Calculated properties

Al4O4TeSe (Cmmm) was studied in PBE (remark: doubtful: it includes the strain energy of another functional's geometry), where its formation energy equals -1.74 eV/atom. Within PET-OMat-S (machine-learned potential), Ta3NbS10 (P4mm) is found to have a formation energy of -0.48 eV/atom. Within r2SCAN, tetragonal Zn$_{4}$CI$_{4}$ (I4/mmm) is found to have a formation energy of 0.32 eV/atom. Within WC, rhombohedral PtCo$_{3}$Si$_{4}$ (R3) (remark: doubtful: it includes the strain energy of another functional's geometry) is found to have a formation energy of -0.56 eV/atom.